Computed values

[r2SCAN+rVV10] monoclinic Nb2O5(100)/tetragonal SnO2(101) stack: work of separation = 3.23 J/m², shortest distance across = 2.06 Å, interface dipole = -0.00533 eV
[r2SCAN+rVV10] fcc Cu(111)/hexagonal ZnO(0001)A stack (remark: this method failed a lab check: work of separation): work of separation = 1.93 J/m²